DFT results

Si substituting for As (Si_As) (next to 3 Ga and 1 In) in In3Ga2As2Sb3 (Cm, #8) (1 in 6) was studied in DFT (PBEsol), where its lattice constant a equals 14.53 Å, its lattice constant b equals 4.321 Å, its lattice constant c equals 10.70 Å, its mean distance from the doped site to its 4 nearest neighbours equals 2.468 Å and its change in volume per atom equals -0.670 %.